B3LYP-D4/C-PCM predicts that the second intermediate in the aqueous cleavage of the Ge-N bond of Ge(OH)3-NHGeH3 (a cluster model of germanium oxynitride) by H2O2 (keeping its O-O bond) (3 further explicit waters, etchant at 1 mol/L, associative path; at this point: adduct) has a Ge-N distance (bond to the leaving group) of 2.022 Å.